Computed values

formula & space group & system & functional & result \\
\hline
Co$_6$VSi$_4$ & P$\bar{6}$m2, hexagonal & - & PBEsol & electronic DOS in a window of about ±0.4 eV centered on the Fermi energy 0.976 states/eV per atom; spin polarisation of the electronic states near the Fermi level 23.51 %; highest spin magnetic moment among all atomic sites 0.991 μ_B \\
Au$_7$In$_2$Ga$_2$ & C2/m, monoclinic & at 15 GPa & HSE06 & electronic DOS in a window of about ±0.4 eV centered on the Fermi energy 0.233 states/eV per atom \\